DFT results

AgW(PO4)2 in C2/m | r2SCAN+U | P–O nearest-neighbor distance 1.48 angstrom | W–O nearest-neighbor distance 1.95 angstrom | Ag–O nearest-neighbor distance 2.15 angstrom
tetragonal LaAgAsO in #129 | r²SCAN | La–O nearest-neighbor distance 2.39 angstrom | Ag–As nearest-neighbor distance 2.66 angstrom